compound	system	theory	remark	D_0 [eV]
gas-phase ZrF4(NH3) fragmenting into ZrF3(NH3) and atomic fluorine	-	B2GP-PLYP-D3(BJ)//ωB97X-D3(BJ)	not checked against measurements	6.79
gas-phase dissociation Et2O → CH3CH2OCH2CH2 + H	parent molecule: diethyl ether	B2GP-PLYP-D3(BJ)//ωB97X-D3(BJ)	not checked against measurements	4.24